Computed values

When Nb_2 cluster on the clean α-Al2O3(0001) surface (most stable three-dimensional or standing geometry) is calculated with r2SCAN+rVV10, the shortest Nb-Nb distance within the cluster is 2.14 Å, the shortest distance to a surface O atom is 2.17 Å, the net Bader charge on the cluster is 0.57 e, the net Hirshfeld spin moment on the cluster is 2.4 μB and the adhesion energy against the free cluster frozen in this shape (positive if bound) is 3.58 eV.
When a 6-atom Nb cluster on TiN(111) capped by 1 ML NH occupying the N sites of the following layer (most stable three-dimensional or standing geometry) is calculated with r2SCAN+rVV10 (remark: an idealized termination), the shortest Nb-Nb distance within the cluster is 2.40 Å, the shortest distance to a surface N atom is 2.07 Å, the net Bader charge on the cluster is 2.57 e, the net Hirshfeld spin moment on the cluster is 0.0 μB and the adhesion energy against the free cluster frozen in this shape (positive if bound) is 8.82 eV.
We ran r2SCAN+rVV10 on a 4-atom Nb cluster on Ir(111) (lowest heaped or upright form) and found that its shortest Nb-Nb distance within the cluster is 2.54 Å, its shortest distance to a surface Ir atom is 2.53 Å, its net Bader charge on the cluster is 2.65 e, its net Hirshfeld spin moment on the cluster is 1.3 μB and its adhesion energy against the free cluster frozen in this shape (positive if bound) is 15.20 eV.
We ran DFT-PBEsol on Nb_4 on bare β-Mo2N-type tetragonal W2N(001) (most stable isomer lying flat on the surface) (remark: the surface is metastable, as it has a lower form) and found that its shortest Nb-Nb distance within the cluster is 2.66 Å, its shortest distance to a surface N atom is 2.03 Å, its net Bader charge on the cluster is 1.35 e, its net Hirshfeld spin moment on the cluster is 0.0 μB and its adhesion energy against the free cluster frozen in this shape (positive if bound) is 16.15 eV.